Computed values

crystal  method  remark  work of separation [J/m²]
Σ61 (650)[001] symmetric tilt grain boundary in fcc Cu  PBEsol  not checked against measurements; a lower structure may exist; may depend on the cell's size  3.48